formula; theory; formation energy relative to the atom in crystalline Si [eV]; migration barrier [eV]
Si hopping along Si⁰-Si²⁺-O at a Si(001)/SiO2 interface, model A (entry 4: Si-Si 2.37 Å, Si-O-Si 126°); PET-MAD (a learned potential); 4.37; 0.0437